Simulation summary

LAK + defect scattering theory run on Al3Nb [I4/mmm, no. 139], substitutional F (F_Al) in the off-centre configuration, the 2b Al site, D022 structure (remark: not checked against measurements; only the initial slope, as a whole at.% may add far less) finished: orientationally averaged specific residual resistivity (dilute limit) = 273 μΩ cm per at.%
optB88-vdW//rev-vdW-DF2 run on AlH2Cl adsorbed on the Al-terminated Al3Ta(110) surface (remark: the same calculation in rev-vdW-DF2 missed its lab check) finished: E_ad (negative = bound) = -2.06 eV, formation energy (reference species: Al(s), HCl(g), H2(g)) = -2.45 eV